| compound | symmetry | case | functional | result |
|---|---|---|---|---|
| MgO | Fm-3m | +3.6% biaxial strain in the (110) plane | r2SCAN | strain energy Es 27.76 meV per atom; average in-plane stress (tensile positive) 13.03 GPa |
| Ge3Sn3Se2Te4 | C2/m, no. 12 | - | r2SCAN | mass per unit volume 6.026 g/cm3; average distance from each atom to its closest neighbor 2.873 Å; lattice constant a 18.95 Å; length of lattice vector b 4.262 Å; c-axis lattice parameter 8.762 Å; β angle of the conventional unit cell 104.6 ° |